compound & case & functional & remark & result \\
\hline
α-quartz SiO$_{2}$(0001) with 9.7 Q2 silanols (OH groups) per nm² & etch step (*O)2SiF(OH) + HCl(g) → (*O)SiClF(OH) + *OH (HCl breaking the Si-O back bond), 1.44 nm² cell & HSE06-D3(BJ)//r2SCAN+rVV10 & r2SCAN+rVV10 missed its lab check on barriers; a higher saddle may lie on the way; the saddle covers only part of the step & E$_{a}$ from the adsorbed state 1.74 eV; transition state energy with respect to the separated reactants 1.44 eV; reverse barrier 0.65 eV; maximum energy climb along the reaction path, from any state to a later one 1.74 eV \\
otherwise H-terminated Si(110) & reaction SiH3* + H* → SiH2* + H2(g) (elimination from an adsorbed fragment; the group's H leaves with the other site's H) at two bonded surface atoms (Si-SiH3 and Si-H), 1.25 nm² cell & HSE06-D3(BJ)//r2SCAN+rVV10 with a ωB97M-V cluster correction & not checked against measurements & forward reaction barrier, E$_{a}$,fwd 3.04 eV \\